Simulation summary

Q: What does r2SCAN+rVV10 give for amorphous Ge14Te86 (remark: a learned potential made the glass; the Young's modulus and mean coordination missed their lab checks)?
A: The average distance between bonded atoms is 2.750 Å.